Simulation summary

monoclinic In2Sn3S7 (space group P21/m) | r2SCAN with spin–orbit coupling (remark: The undoped crystal's own electrons and holes change the coefficient by 10 μV/K or more up to 10¹⁸ per cm³ at 600 K and up to 10¹⁹ at 900 K, and the second set's often at heavier doping and lower temperature too. Those values hang on the gap, and on giving electrons and holes the same relaxation time. r2SCAN usually makes a gap too narrow. HSE06 gives these bands a gap of 1.02 eV) | undoped carriers of each sign (300 K) 6.8e+13 per cm³
Al3BC (space group P63/mmc) | r2SCAN with spin–orbit coupling (remark: The undoped crystal's own electrons and holes change the coefficient by 10 μV/K or more up to 10¹⁸ per cm³ at 600 K and up to 10¹⁹ at 900 K, and the second set's often at heavier doping and lower temperature too. Those values hang on the gap, and on giving electrons and holes the same relaxation time. r2SCAN usually makes a gap too narrow. HSE06 gives these bands a gap of 0.99 eV) | undoped carriers of each sign (300 K) 3.1e+13 per cm³
tetragonal NaZnAs (space group P4/nmm) | HSE06 with spin–orbit coupling | undoped carriers of each sign (600 K) 2.4e+14 per cm³ | undoped carriers of each sign (900 K) 2.7e+16 per cm³
trigonal Ag2InAlO4 (space group P-3m1) | r2SCAN with spin–orbit coupling (remark: The undoped crystal's own electrons and holes change the coefficient by 10 μV/K or more up to 10¹⁸ per cm³ at 900 K, and the second set's often at heavier doping and lower temperature too. Those values hang on the gap, and on giving electrons and holes the same relaxation time. r2SCAN usually makes a gap too narrow. HSE06 gives these bands a gap of 2.03 eV) | undoped carriers of each sign (600 K) 3.4e+15 per cm³
tetragonal Cu3AsO4 (space group I-42m) | HSE06 with spin–orbit coupling | undoped carriers of each sign (300 K) 1.9e+16 per cm³
orthorhombic ScSbTe3 (space group Pnma) | r2SCAN with spin–orbit coupling (remark: The undoped crystal's own electrons and holes change the coefficient by 10 μV/K or more up to 10¹⁸ per cm³ at 600 K and up to 10¹⁹ at 900 K, and the second set's often at heavier doping and lower temperature too. Those values hang on the gap, and on giving electrons and holes the same relaxation time. r2SCAN usually makes a gap too narrow. HSE06 gives these bands a gap of 0.95 eV) | undoped carriers of each sign (300 K) 3.5e+13 per cm³
ScInS3 (space group Cmc21) | r2SCAN with spin–orbit coupling | undoped carriers of each sign (900 K) 8.5e+14 per cm³
tetragonal BaSr3Bi2O (space group I4mm) | HSE06 with spin–orbit coupling | undoped carriers of each sign (300 K) 9.5e+12 per cm³
monoclinic Ag2ZnIn2S5 (space group Cm) | HSE06 with spin–orbit coupling | undoped carriers of each sign (600 K) 1.6e+14 per cm³
hexagonal ZrSe2 (space group P63mc) | r2SCAN with spin–orbit coupling (remark: The undoped crystal's own electrons and holes change the coefficient by 10 μV/K or more up to 10¹⁸ per cm³ at 600 K and up to 10¹⁹ at 900 K, and the second set's often at heavier doping and lower temperature too. Those values hang on the gap, and on giving electrons and holes the same relaxation time. r2SCAN usually makes a gap too narrow. HSE06 gives these bands a gap of 0.92 eV) | undoped carriers of each sign (300 K) 3.9e+14 per cm³
AuInS2 (space group P63/mmc) | HSE06 with spin–orbit coupling | undoped carriers of each sign (900 K) 1.1e+15 per cm³
tetragonal BaAgTeF (space group P4/nmm) | r2SCAN with spin–orbit coupling | undoped carriers of each sign (900 K) 2.8e+14 per cm³